HISS gives Zn2SnAs3 (Cc, monoclinic) a mean density of states in a window of roughly ±0.4 eV centred on EF of 0.342 states/eV per atom.

r²SCAN+rVV10 gives Sn substituting for Al in YPd5Al2 (Fmmm) (1 in 8) a mean density of states in a window of roughly ±0.4 eV centred on EF of 0.247 states/eV per atom.

HSEsol gives BaCa3Al8 (P3m1, trigonal) a mean density of states in a window of roughly ±0.4 eV centred on EF of 0.412 states/eV per atom.

DFT-HSE06 predicts that SrYAl4 (F-43m, cubic) has a mean density of states in a window of roughly ±0.4 eV centred on EF of 0.438 states/eV per atom.

DFT-r2SCAN predicts that a neutral Cu vacancy in SrCuGe (P-6m2) (24-atom cell) has a mean density of states in a window of roughly ±0.4 eV centred on EF of 0.548 states/eV per atom.

DFT-r2SCAN predicts that a Pt-on-Co substitution (next to 3 Co and 5 Ni) in Y2Co5Ni5 (Pmmm, orthorhombic) (on 1 of 10 sublattice sites) has a mean density of states in a window of roughly ±0.4 eV centred on EF of 0.817 states/eV per atom, a spin polarization near the Fermi level of -61.45 %, a total magnetic moment per cell of 19.36 μB and a largest on-site spin moment of 1.944 μB.

rMS-RPBEl predicts that a neutral Ta-on-vanadium antisite (5-fold site) in Ta3V7Ge6 (P-62m, hexagonal) (supercell size: 32 atoms) has a mean density of states in a window of roughly ±0.4 eV centred on EF of 0.636 states/eV per atom.

TM predicts that a neutral missing Mo atom in MoVSe4 (Pmma, orthorhombic) (supercell size: 24 atoms) has a mean density of states in a window of roughly ±0.4 eV centred on EF of 0.498 states/eV per atom, a spin polarization near the Fermi level of -7.67 %, a total magnetic moment per cell of 1.324 μB and a largest on-site spin moment of 0.631 μB.

rev-vdW-DF2 gives a Pt-on-Pd substitution in CaPdRuGe2 (I-4m2, tetragonal) (on 1 of 5 sublattice sites) a mean density of states in a window of roughly ±0.4 eV centred on EF of 0.407 states/eV per atom.

MS1 predicts that the neutral Ir self-interstitial in BaIrGa2 (P6_3/mmc, hexagonal) (supercell size: 32 atoms) has a mean density of states in a window of roughly ±0.4 eV centred on EF of 0.537 states/eV per atom.

DFT-HSE06 gives Co substituting for As in Ni5GaAs (P4/mmm) (1 in 4) a mean density of states in a window of roughly ±0.4 eV centred on EF of 0.320 states/eV per atom, a spin polarization near the Fermi level of -12.38 %, a total magnetic moment per cell of 8.546 μB and a largest on-site spin moment of 2.214 μB.

HISS predicts that an Au-on-Rh substitution in Mg2RhSn (P6_3/mmc, hexagonal) (on 1 of 8 sublattice sites) has a mean density of states in a window of roughly ±0.4 eV centred on EF of 0.229 states/eV per atom.